Calculated properties

[r2SCAN+rVV10] Hg2GaBr in P21/m: EFG V_zz (Ga) = -3.98 ×10²¹ V/m², quadrupole asymmetry parameter for gallium = 0.02, size of the Ga NMR quadrupolar coupling C_Q = 16.4 MHz, highest Ga NQR frequency = 8.22 MHz, EFG V_zz (Br) = -2.03 ×10²¹ V/m², quadrupole asymmetry parameter for bromine = 0.50
[r2SCAN] Ca2Cu2Zn3 in C2/m: elastic stiffness C46 = 5.3 GPa
[r2SCAN+rVV10] NH4OCl in P21/c: O 2p orbital occupancy per atom = 4.5, band center ε_2p − E_VBM of occupied O states = -3.80 eV
[r2SCAN+rVV10] BaTlNaCl6 in P312: computed bandgap = 2.88 eV
[r2SCAN] Mo2Ra3O6N2 in R-3m: electron effective mass in the ab plane = 1.6 m₀, m_e*[001] = 1.1 m₀
[r2SCAN+rVV10] Y2GeCl8 in C2/m: density-of-states mass m_d* for holes = 4.8 m₀, hole effective density of states (Nv) at room temperature = 2.6e+20 cm^-3, energy spacing of the two uppermost valence bands = 1.02 eV
[r2SCAN] GaIn3 in P4/mmm: unscreened intraband plasma energy = 10.22 eV, lowest plasmon energy ħω_pl = 11.53 eV, −ε_1/ε_2 at 633 nm = 2.3, α_s (opaque sample) = 10 %, daylight transmission at 10 nm thickness = 13 %, width of the energy range where the principal components of Re ε differ in sign = 0.00 eV
[r2SCAN] KPuO(PO4) in C2/c: local magnetic moment on Pu = 3.45 μ_B